Simulation summary

When C4Cl4S3 (P-1) (at 1.5 GPa) is calculated with HSE06+D3(BJ), the computed E_g^dir is 3.023 eV and the harmonic mean of the directional hole effective masses is 3.478 m0.